With r2SCAN-D4/SMD//B3LYP-D4 with no outer waters, we obtain for the aqueous conversion of [WO2(C2H3O2)2(OH)(H2O)]⁻ (distorted octahedral, singlet, ligand bound by 2 carboxyl O) to [WO2(C2H3O2)2(OH)]⁻ (octahedral, singlet, ligand bound by 3 carboxyl O) (balanced by liquid water; ligand, in any protonation state: acetate) (remark: not checked against measurements) a standard-state Gibbs free energy change (25 °C) of -14.2 kJ mol⁻¹. With LDA, we obtain for perovskite CaTiO3 with 2 Na for Ca and 1 O vacancy in 8 formula units (lowest arrangement found, stress-free, space group P1, pseudocubic axes a ≤ b ≤ c) (remark: the same calculation in PBEsol on the r2SCAN+rVV10 structure missed its lab check) an ε_∞,aa of 6.00, a high-frequency relative permittivity ε_∞ in the b direction of 5.94 and an optical dielectric constant along the c axis of 5.77. Calculations on an O atom (neighbours Zn at 2.01 Å (which has 5 O), Zn at 2.03 Å (4 O), Zn at 2.12 Å (4 O), In at 2.13 Å (6 O)) in amorphous indium-zinc oxide (1:2 In:Zn) (quenched structure 7, no defects, broadening of 1 eV, energy axis shifted so the ZnO peak matches experiment) with LAK with a full core hole on r2SCAN geometries (remark: not checked against measurements; a learned potential made the glass) yield a cross section at the 1st of 2 maxima in the O K-edge NEXAFS spectrum of 1.23 Mb and an O K-edge XANES peak height (absolute cross section, 2nd of 2 peaks) of 0.53 Mb. Calculations on the reaction Al(CH3)2* + RuCl2(CO)3* → Al(CH3)2Cl* + RuCl(CO)3* on Al/Ru-terminated RuAl(110) with rev-vdW-DF2 (remark: the saddle is only one stage's, and another may be higher; the barrier may be too low, as DFT didn't follow the whole path; the barrier may be far too high, as the path may not begin at the reactant's lowest pose; DFT didn't follow the whole path) yield a TS Ru···Cl distance (bond cleavage) of 3.19 angstrom, an Al-Cl separation at the saddle point for the nascent bond of 2.20 angstrom, a transition-state imaginary-mode wavenumber with immobile slab atoms, sign dropped of 33 1/cm, a net Bader charge on the adsorbate in the activated complex of -2.39 e and a zero-point energy correction to the forward activation energy of -0.04 eV. Calculations on SiH₄* + F* → SiH₃* + HF* over Ir(211) at an F precoverage of 12.8 per nm² (1.09 nm² of surface per periodic cell) with r2SCAN+rVV10//rev-vdW-DF2 (remark: the same calculation in rev-vdW-DF2 missed its lab check on clean surfaces' barriers; the layer rearranges into a higher form than its reference, and a lower one may exist; an adsorbed state may be short-lived; a pose with a barely broken bond is lower; the products may have a lower form, or attract) yield a transition-state energy relative to the separately adsorbed products of 1.74 eV. With PBEsol on HSE06 geometries, we obtain for W on Zr's site in monoclinic ZrO2 (P21/c) (charge 0, spin 1, about C1 symmetry, nucleus: Zr with 7 O at 2.05 to 2.28 Å, 3.44 Å from the atom with the most spin) (remark: not checked against measurements) a quadrupole interaction constant eQV_zz/h for zirconium-91 of -20.6 MHz. Calculations on an O atom (bonded to 2 In and 1 Ga; 3.52 Å from the defect) at an O vacancy holding one H (charge +1; as H on metal; the missing O was bonded to 3 In and 1 Ga; nearest metals In at 2.2 Å, In at 2.2 Å, In at 2.2 Å, Ga at 2.3 Å and Ga at 4.0 Å) in amorphous indium-gallium oxide (2:1 In:Ga) with r2SCAN (remark: such values missed their lab check; a learned potential made the glass) yield a NQCC C_Q for ¹⁷O of 5.10 MHz and an asymmetry parameter of the nuclear quadrupole interaction of 0.16. With r2SCAN+rVV10, we obtain for the band of the bend of OH bonded to Si (one mode per cell) at the reacting site before the step O-H* + SiMe3(NMe2) → O-SiMe3* + HNMe2 on α-quartz SiO2(10-10) with 7.6 vicinal silanols per nm² (1.3 nm² cell) (remark: such values missed their lab check in r2SCAN+rVV10) a harmonic wavenumber of 986 1/cm and a ν̃_harm with H replaced by ²H of 770 1/cm. Calculations on the reaction Pt(MeCp)Me3 → C9H15Pt* + H* (dissociative adsorption) on pristine Pt(111) surface (cell cross-section 1.07 nm² parallel to the surface) with r2SCAN+rVV10 (remark: a more strongly bound state lies off this path; its electronic state is in doubt) yield a zero-point energy correction to the activation energy from the adsorbed state of -0.15 eV and a ZPE correction to the adsorption energy of the unreacted adsorbed state of -0.01 eV. With r2SCAN, we obtain for Cl bound to the Al vacancy in tantalum aluminum carbide Ta₂AlC (P6₃/mmc, No. 194) (Cl adjacent to 3 Ta) a nearest Cl–Ta separation of 2.43 angstrom and an off-center displacement of Cl from the vacancy at the nearest ideal Al site of 0.61 angstrom. Calculations on the removal of one surface atom as SiCl4(g) on initially bare CoSi2(111), ending in a Si-Co-Si trilayer, after adsorbing 8.2 Cl per nm² (1.10 nm² cell) with r2SCAN+rVV10 (remark: not checked against measurements; an upper bound) yield a minimum removal energy over the sites sampled, any ligands coming from the surface of 4.12 eV. With r2SCAN on HSE06 geometries, we obtain for the F_O-La_Hf associate in baddeleyite-type HfO₂ (charge +1, spin 1/2, on the O site with 3 Hf at a mean 2.08 Å, about C1 symmetry, nucleus: La with 6 O at 2.28 to 2.43 Å and 1 F at 2.32 Å, part of the defect, 2.35 Å from the atom with the most spin) a spin density integrated over the atom's Voronoi cell of 0.026 electrons. Calculations on the first transition state in the aqueous oxidation of the Si-Si bond of SiF3-SiH2SiH3 (a cluster model of silicon) by peracetic acid (3 further explicit waters, etchant at 1 mol/L, multistep oxidation; at this point: Si-O forms and H transfer) with B3LYP-D4/C-PCM yield an interatomic distance r(Si-Si) for the bond to the departing group of 2.334 angstrom, an imaginary frequency magnitude of 215 1/cm, a forming Si–O bond distance of 2.099 angstrom and a bond angle between the attacking and departing groups of 89 degrees. Calculations on a V_O–F pair near the orthorhombic Hf₀.₅Zr₀.₅O₂(100)/amorphous SiO₂ heterointerface (1.9 angstroms inside the SiO₂ (amorphous) from interface 1) with r2SCAN (remark: one site in one model; not checked against measurements) yield a passivation ΔE (exothermic negative) for atom exchange with F₂ molecules, Fermi level at mid-gap in orthorhombic Hf₀.₅Zr₀.₅O₂ of -3.75 eV and a passivation reaction energy (negative if exothermic) from HF, releasing 1/2 H2 (Fermi level at mid-gap of orthorhombic Hf0.5Zr0.5O2) of -0.94 eV. With r2SCAN, we obtain for PtAl2 (Fm-3m) (fluorite-type structure, under a constant hydrostatic pressure of 4 GPa, in tension along [100], other stresses relaxed, stress and strain counted from the hydrostatic state) (remark: past the first instability in r2SCAN) a shortest Al–Al bond length at peak stress among bonds present in the unstrained crystal of 2.54 angstrom, a length of the longest original Al–Al bond at the stress maximum of 4.53 angstrom, a d_min(Pt–Al) at peak stress (neighbor pairs of the unstrained lattice) of 2.89 angstrom and a length of the longest original Pt–Al bond at the stress maximum of 2.89 angstrom. Calculations on an O atom (bonded to 3 Ga and 1 Zn; to 2 Ga and 1 Zn without the defect; 3.48 Å from the defect) at an O vacancy holding one H (charge -1; as H on metal; the missing O was bonded to 3 Ga; nearest metals Ga at 1.7 Å, Ga at 1.8 Å, Ga at 2.2 Å, Zn at 2.9 Å and Ga at 3.1 Å) in amorphous gallium-zinc oxide (2:1 Ga:Zn) with LAK on r2SCAN geometries (remark: such values missed their lab check; a learned potential made the glass; metals trap two of the electrons) yield a NQCC C_Q for ¹⁷O of 2.64 MHz. With r2SCAN+rVV10, we obtain for the etch step *OH + *OH → *O + H2O(g) (H2O forming from OH and a neighbouring OH; once the site has reacted with 2 HCl) on bare bixbyite Y2O3(111) (1.94 nm² cell) (remark: not checked against measurements; the initial surface may have a lower form; the saddle may be that of another motion) an E_act of 2.21 eV and a reverse activation energy relative to the adsorbed products of 0.08 eV. With r2SCAN, we obtain for Sc in solid solution in Cu (Fm3̄m, No. 225) (remark: this method missed its lab check on differences between solutes) an equilibrium vacancy-mechanism diffusion activation energy Q, measured from its lowest-energy site of 1.61 eV. Calculations on Ti_B in cubic BAs (F4̄3m, No. 216) (total spin moment of 0 μB in the +1 charge state and 1 μB in the 0 charge state, with a metastable structure in the +1 charge state) with HSE06 (remark: such values missed their lab check) yield a FWHM at 0 K of the luminescence from electron capture by a centre of charge +1 of 0.08 eV and an emission linewidth at 0 K for hole capture by the 0 charge state of 0.08 eV. Calculations on an O atom (bonded to 3 In and 1 Zn; 3.39 Å from the defect) at an O vacancy (charge 0; the missing O was bonded to 1 In and 3 Zn; nearest metals In at 2.1 Å, Zn at 2.2 Å, Zn at 2.5 Å, Zn at 2.7 Å and Zn at 3.1 Å) in amorphous indium-zinc oxide (1:5 In:Zn) with LAK on r2SCAN geometries (remark: such values missed their lab check; a learned potential made the glass; it may ionize in a larger cell; the sign means little, as η is near 1) yield a NQCC C_Q for ¹⁷O of 2.26 MHz. With optB88-vdW on rev-vdW-DF2 geometries, we obtain for an ordered monolayer of the phosphonic acid C8H19O3P (R-PO(OH)2 → RPO3H* + ½ H2, R = octyl) on bare WC(0001), ending in W (packing density 4.55 molecules/nm², 1 per supercell) (remark: not checked against measurements) a reaction energy per molecule relative to the uncoated surface and gas-phase molecules (negative = favorable) of -3.89 eV. Calculations on Tc_Cd in zincblende CdTe (F4̄3m, No. 216) (spin state with total moment 4 μB for defect charge +1 and 5 μB for defect charge 0) with HSE06 (remark: the spin is unsure; from an extrapolated curve; such barriers missed their lab check, and real ones can be far lower) yield an E_b (Marcus), electron capture, q = +1 of 0.97 eV, an E_b,p (classical, CC diagram, q = 0 before capture) of 0.00 eV and a Marcus activation energy for hole capture by the defect in charge state 0 of 0.01 eV. Calculations on the etch step H(g) → H (on the site's own Si), with none of the surface's bonds parted (the first reaction of H• near the Si-Si chain bond of (*Si)(*SiF)2SiF) on Si(110), with one F on each top Si atom (1.25 nm² cell) with r2SCAN+rVV10 (remark: its k-points omit Γ, so the gap may be too wide) yield a pre-reaction highest occupied energy level of the slab with respect to vacuum of -7.01 eV and a vacuum-aligned LUMO level of the starting slab of -5.02 eV. Calculations on Au_Mo in molybdenum silicide Mo₃Si (Pm3̄n, No. 223) with PBEsol on r2SCAN geometries (remark: not checked against measurements) yield a heat of solution of gold (references: bulk Au and bulk Mo) of 2.76 eV. With DD-r2SCAN, we obtain for Al on Ga's site next to a vacancy of Ga in wurtzite GaN (P63mc) (net spin 1 μB at charge -2 and 0 μB at charge -3) (remark: such values missed their lab check) a vertical photoluminescence energy for electron capture at charge -2 of 0.52 eV, a vertical photoionisation energy for electron release from charge state -3 of 1.80 eV, a vertical transition energy for radiative hole capture, initial charge state -3 of 1.89 eV and a vertical optical transition energy for hole ionization at q = -2 of 3.17 eV. Calculations on an SnS-type monolayer of SnGeS₂ (Ge and S above, Sn and S below) (zigzag polar variant, lattice held at that of the polar form) with PBEsol (remark: not checked against measurements) yield an E − E_polar of 76.09 meV per 4-atom cell. Calculations on the elementary step CH₂CNH* + * → CH₂CN* + H* on NiAl(100) with Al termination with rev-vdW-DF2 (remark: this method missed its lab check) yield an activation energy (E_a) relative to the adsorbed reactant state of 1.35 eV and an E_TS relative to the gas-phase reactant of -2.06 eV. Calculations on Cu on Si's site in zinc-blende SiGe (F-43m) (an ordered alloy, charge -1, atom: Ge with 1 Cu at 2.31 Å and 3 Si at 2.37 to 2.41 Å, 2.3 Å from the defect) with PBEsol ΔSCF on r2SCAN geometries (remark: such values missed their lab check; the ground state's spin is unsure; one k-point can split like atoms by about 0.3 eV; less sure, as charge may have moved towards the hole) yield a ΔBE(Ge 2p) vs. defect-free bulk of -0.92 eV. With RPBE at r2SCAN's lattice, we obtain for the P_Si-Ti_Hf associate in zircon-type HfSiO₄ (q = -3, point group C1) an average distance between the defect P atom and 3 neighboring O atoms of 1.594 angstrom. Calculations on the aqueous reaction H2O + Si(OH)3(CF3) → CHF3 + Si(OH)4 (undissociated molecules at 1 mol/L in pure water, no explicit solvent) with ωB97M-V/SMD//B3LYP-D4 (remark: checked against only a few measurements) yield a free energy of reaction ΔG_r (T = 25 °C) of -135.0 kJ mol⁻¹ and an electronic reaction energy of -129.1 kJ mol⁻¹. With r2SCAN on HSE06 geometries, we obtain for the Ca_Al-Li_Al associate in wurtzite AlN (charge 0, spin 1/2, about C1 symmetry, nucleus: N with 1 N at 1.39 Å, 2 Al at 1.99 to 2.01 Å, 1 Li at 2.04 Å and 1 Ca at 2.48 Å, with the most spin) (remark: the sign means little, as η is near 1) a ¹⁴N NQCC of -3.91 MHz. With r2SCAN, we obtain for cobalt interstitial in amorphous La₂Hf₂O₇ (for q = +1, averaged over cells with only the lowest-energy site of each counted) (remark: this method missed its lab check; a learned potential made the glass) a d_min(Co–X), X = any neighbouring atom of 1.91 angstrom.